PBE run on CdI2-type VTe₂ finished: magnetic moment = 0.23 μB/atom
PBE run on ScLaBiFeO6 (R3), +1.5% uniaxial strain along [0001] (remark: not the ground state) finished: magnetic moment = 0.50 μB/atom
r²SCAN run on trigonal FeNiLiF₆ (P321) finished: magnetic moment = 0.33 μB/atom
optB88-vdW run on hexagonal PdCo (P6̄m2) finished: magnetic moment = 1.06 μB/atom [experiment: PdCo (Fm-3m): saturation moment per atom 1.16 μB (extrapolated to 0 K and infinite field, magnetic induction)]
PBEsol run on cubic Ni₂MnSi (Fm3̄m) finished: magnetic moment = 0.93 μB/atom
r2SCAN+rVV10 run on RuCu2Co2 (I4/mmm) finished: magnetic moment = 0.67 μB/atom
PBEsol run on cubic Co₂Hf (Fd3̄m) (remark: doubtful) finished: magnetic moment = 0.33 μB/atom
PBE run on orthorhombic Co₂Fe₄Mn (Fmm2), (001) biaxial strain, ε∥ = +1.6%, ε⊥ = 0 finished: magnetic moment = 2.06 μB/atom
PBEsol run on L12 Ni3Fe (Pm-3m) finished: magnetic moment = 1.17 μB/atom [experiment: saturation moment per atom 1.2 μB (Cu3Au type, ordered, approximate)]
PBE run on Ni (Fm-3m) finished: magnetic moment = 0.67 μB/atom [experiment: saturation moment per atom 0.6 μB (fcc)]
PBE run on HfVS4 (P-4m2) finished: magnetic moment = 0.17 μB/atom
LDA run on tetragonal Ru₂CaSrO₆ (I4̄2m) finished: magnetic moment = 0.29 μB/atom
PBEsol run on cubic TaPb₂FeO₆ (Fm3̄m), +2% equibiaxial strain in (111) (remark: doubtful) finished: magnetic moment = 0.50 μB/atom
PBE run on tetragonal Fe₂EuPAs (I4mm), uniaxial strain ε = -0.8% along [100] finished: magnetic moment = 1.36 μB/atom
r²SCAN run on CsRb2Cr2F9 (P63/mmc) finished: magnetic moment = 0.00 μB/atom
WC run on rhombohedral FeMnO₃ (R3c) (remark: not the ground state) finished: magnetic moment = 0.88 μB/atom